Calculated properties

Calculations on the (10-1) surface of Sc6AsSe5 in C2/m with r2SCAN yield a surface energy σ of 0.6 J m⁻².

With the study of doping limits (r²SCAN+rVV10, against HSE06's band edges), we obtain for Cu₂Al₂TeSe₃ in No. 5 a CBM energy minus n-type Fermi-level pinning energy of 1.13 eV and a p-type pinning level E_pin − E_VBM of 0.01 eV.